First-principles data

Compound & Symmetry & Theory & Largest site-resolved magnetic moment [μ_B] & Volume magnetization μ$_{0M}$ [T] \\
\hline
Pd$_2$V$_8$O$_{15}$ & C2/c & r2SCAN & 1.51 & 0.81 \\